Mn3LaF15 [R3m]; PBE+U; ΔEf: -2.78 eV atom⁻¹
beta-Si3N4 [P63/m], relaxed from P63; LDA; total energy with respect to the P63/m structure: 0.00 meV atom⁻¹